r²SCAN predicts that trigonal YRu$_2$O$_6$ (P$\bar{3}$1m) has a shear modulus of 66 GPa and a Young's modulus of 175 GPa.
r2SCAN+U with independent particles and r2SCAN+U's gap, at 589 nm gives monoclinic Cu$_2$VO$_3$(AsO$_4$) (Cm) a birefringence at 589 nm, if that lies below the direct gap of 0.195 and a refractive index at 589 nm, if that lies below the direct gap of 2.37.
r²SCAN predicts that trigonal Li$_3$Cu$_4$Al$_2$ (P$\bar{3}$m1) has a spin polarisation of the current, negative for the minority spin of 0.00 %, a lowest plasma frequency of any direction of 6.45 eV, a highest plasma frequency of any direction of 8.01 eV, a resistivity times mean free path of 8.8 10⁻¹⁶ Ω m², a resistivity times mean free path, along the best axis of 7.9 10⁻¹⁶ Ω m² and a resistivity times mean free path, along the worst axis of 11.7 10⁻¹⁶ Ω m².
r2SCAN with the coupling to phonons gives tetragonal LaRh$_2$Si$_2$ (I4/mmm) a Sommerfeld coefficient γ in r2SCAN of 8.73 mJ/(mol K²).
r2SCANh predicts that triclinic SrTi$_6$O$_{13}$ (P$\bar{1}$) has a static dielectric constant of 46.4.
r²SCAN gives cubic Bi$_4$Ir$_6$O$_{19}$ (I23) a volume of 12.6 Å³/atom.
r2SCAN, from the optical spectrum gives SrPd5 (P6/mmm) a plasma energy of the free electrons of 4.74 eV.
Boltzmann equation in the hybrid HSE06 gives monoclinic Y$_2$O$_2$(O$_2$) (C2/m) (temperature: 300) a mean lattice thermal conductivity at 300 K by the Boltzmann equation in HSE06 of 16.94 W/(m K), a lattice thermal conductivity in its worst direction at 300 K by the Boltzmann equation in HSE06 of 15.13 W/(m K), a ratio of the best direction's lattice thermal conductivity to the worst's at 300 K by the Boltzmann equation in HSE06 of 1.18, a mean width of the phonons, as a share of their frequency, at 300 K by the Boltzmann equation in HSE06 of 1.24 % and a share of the lattice thermal conductivity that is tunnelling between modes at 300 K by the Boltzmann equation in HSE06 of 1.16 %.
r2SCAN+rVV10 predicts that the (10$\bar{1}$0) facet of hexagonal PaSc (P$\bar{6}$m2) has a surface energy of 1.73 J/m2.
r2SCAN+rVV10 predicts that monoclinic PtAu$_2$Sn$_4$ (C2/m) has a magnetic moment of 0.00 μB/atom.
r²SCAN gives hexagonal CaAl$_{12}$O$_{19}$ (P6$_3$mc) a shear modulus of 113 GPa and a Young's modulus of 286 GPa.
r2SCAN, of the electrons alone, at long wavelengths predicts that monoclinic Bi$_2$Te$_3$ (C2/m) has a birefringence of 0.782 and a refractive index of 4.857. Experimentally, Bi2Te3 (R-3m) has a refractive index of 9.2.